Computed values

Si: silicon with 3 B, 1 N and 1 H added, and 3 Si removed, in charge state −2, structure f248b6 was studied in r²SCAN, where its energy relative to the starting structure equals -0.55 eV.
Within PBEsol, HfO2: the (−111) surface of monoclinic HfO2 with 1 C, 1 O and 2 H added, structure ef7343 is found to have an energy relative to the starting structure of -3.61 eV.